First-principles data

We ran r²SCAN on CoMnVS4 (Cm) (remark: doubtful) and found that its ΔH_mix relative to CoV2S4 (C2/m) and CoMn2S4 (C2/m) is -15.89 meV/atom, its ν (Hill average) is 0.249, its v_L (polycrystal) is 5.023 km/s, its speed of sound (shear waves, polycrystal) is 2.904 km/s and its θ_D from elastic constants is 383.0 K.